DFT results

crystal & functional & remark & rate per path of descending the step by exchange (250 °C) [s⁻¹] & rate per path of descending the step by exchange (400 °C) [s⁻¹] \\
\hline
a single Mo adatom at a B step (with a triangular microfacet) of fcc Co(111) & transition-state theory on RPBE & the same calculation in r2SCAN+rVV10 missed its lab check on barriers; the adatom is metastable, as it's lower once it enters or rearranges the surface; functionals disagree on its spin; the prefactor is assumed, and may be tenfold off; only a scale, as the barrier is under 3 kT & 3.7e+11 & 5.9e+11 \\